[a collision-limit estimate on r²SCAN-D4//PBE0-D3(BJ)] gas-phase reaction GeMe3(hfac) → GeMe3 + hfac, hfac: hexafluoroacetylacetonato (remark: not checked against measurements): log₁₀ of the upper-bound high-pressure-limit rate coefficient in s⁻¹ at 200 °C = -18.8, log₁₀ of the upper-bound high-pressure-limit rate coefficient in s⁻¹ at 300 °C = -11.9, log₁₀ of the upper-bound high-pressure-limit rate coefficient in s⁻¹ at 400 °C = -7.1
[a collision-limit estimate on r²SCAN-D4//PBE0-D3(BJ)] the gas-phase reaction SiF3(OSiMe3) → SiF3 + OSiMe3 (remark: not checked against measurements): log₁₀ of the upper-bound high-pressure-limit rate coefficient in s⁻¹ at 200 °C = -44.5, log₁₀ of the upper-bound high-pressure-limit rate coefficient in s⁻¹ at 300 °C = -33.4, log₁₀ of the upper-bound high-pressure-limit rate coefficient in s⁻¹ at 400 °C = -25.5
[a collision-limit estimate on PBE0-D3(BJ)] gas-phase reaction NbOBr3 → NbOBr2 + Br (remark: not checked against measurements): log₁₀ of the upper-bound high-pressure-limit rate coefficient in s⁻¹ at 200 °C = -23.2, log₁₀ of the upper-bound high-pressure-limit rate coefficient in s⁻¹ at 300 °C = -16.1, log₁₀ of the upper-bound high-pressure-limit rate coefficient in s⁻¹ at 400 °C = -11.1
[a collision-limit estimate on r²SCAN-D4//PBE0-D3(BJ)] gas-phase reaction [ZnF2]2 → 2 ZnF2 (remark: not checked against measurements): log₁₀ of the upper-bound high-pressure-limit rate coefficient in s⁻¹ at 200 °C = 2.6, log₁₀ of the upper-bound high-pressure-limit rate coefficient in s⁻¹ at 300 °C = 5.0, log₁₀ of the upper-bound high-pressure-limit rate coefficient in s⁻¹ at 400 °C = 6.7
[a collision-limit estimate on ωB97M-V//PBE0-D3(BJ)] the gas-phase reaction InF2Cl → InF2 + Cl (remark: not checked against measurements): log₁₀ of the upper-bound high-pressure-limit rate coefficient in s⁻¹ at 200 °C = -22.5, log₁₀ of the upper-bound high-pressure-limit rate coefficient in s⁻¹ at 300 °C = -15.7, log₁₀ of the upper-bound high-pressure-limit rate coefficient in s⁻¹ at 400 °C = -10.9
[a collision-limit estimate on ωB97M(2)//PBE0-D3(BJ)] gas-phase reaction AlF3(OH2) → AlF3 + H2O (remark: not checked against measurements): log₁₀ of the upper-bound high-pressure-limit rate coefficient in s⁻¹ at 200 °C = 3.2, log₁₀ of the upper-bound high-pressure-limit rate coefficient in s⁻¹ at 300 °C = 5.4, log₁₀ of the upper-bound high-pressure-limit rate coefficient in s⁻¹ at 400 °C = 7.0
[a collision-limit estimate on CCSD(T)//PBE0-D3(BJ)] gas-phase reaction BCl2(OMe) → BCl2 + OMe (remark: not checked against measurements): log₁₀ of the upper-bound high-pressure-limit rate coefficient in s⁻¹ at 200 °C = -43.9, log₁₀ of the upper-bound high-pressure-limit rate coefficient in s⁻¹ at 300 °C = -32.9, log₁₀ of the upper-bound high-pressure-limit rate coefficient in s⁻¹ at 400 °C = -25.3
[a collision-limit estimate on ωB97M-V//PBE0-D3(BJ)] gas-phase reaction Ta(O)Me3 → Ta(O)Me2 + Me (remark: not checked against measurements): log₁₀ of the upper-bound high-pressure-limit rate coefficient in s⁻¹ at 200 °C = -19.4, log₁₀ of the upper-bound high-pressure-limit rate coefficient in s⁻¹ at 300 °C = -12.8, log₁₀ of the upper-bound high-pressure-limit rate coefficient in s⁻¹ at 400 °C = -8.1
[a collision-limit estimate on PBE0-D3(BJ)] gas-phase reaction ZrF(OH)3 → Zr(OH)3 + F (remark: not checked against measurements): log₁₀ of the upper-bound high-pressure-limit rate coefficient in s⁻¹ at 200 °C = -53.1, log₁₀ of the upper-bound high-pressure-limit rate coefficient in s⁻¹ at 300 °C = -41.0, log₁₀ of the upper-bound high-pressure-limit rate coefficient in s⁻¹ at 400 °C = -32.5
[a collision-limit estimate on CCSD(T)//PBE0-D3(BJ)] gas-phase reaction TeH(vinyl) → TeH + vinyl (remark: not checked against measurements; spin-orbit coupling is treated only roughly): log₁₀ of the upper-bound high-pressure-limit rate coefficient in s⁻¹ at 200 °C = -10.9, log₁₀ of the upper-bound high-pressure-limit rate coefficient in s⁻¹ at 300 °C = -6.0, log₁₀ of the upper-bound high-pressure-limit rate coefficient in s⁻¹ at 400 °C = -2.6
[a collision-limit estimate on CCSD(T)//PBE0-D3(BJ)] the gas-phase reaction SiMe3(NEtMe) → SiMe2(NEtMe) + Me (remark: not checked against measurements): log₁₀ of the upper-bound high-pressure-limit rate coefficient in s⁻¹ at 200 °C = -22.8, log₁₀ of the upper-bound high-pressure-limit rate coefficient in s⁻¹ at 300 °C = -15.5, log₁₀ of the upper-bound high-pressure-limit rate coefficient in s⁻¹ at 400 °C = -10.5
[a collision-limit estimate on CCSD(T)//PBE0-D3(BJ)] gas-phase reaction MgCp(OMe) → MgCp + OMe (remark: not checked against measurements): log₁₀ of the upper-bound high-pressure-limit rate coefficient in s⁻¹ at 200 °C = -26.1, log₁₀ of the upper-bound high-pressure-limit rate coefficient in s⁻¹ at 300 °C = -18.3, log₁₀ of the upper-bound high-pressure-limit rate coefficient in s⁻¹ at 400 °C = -12.9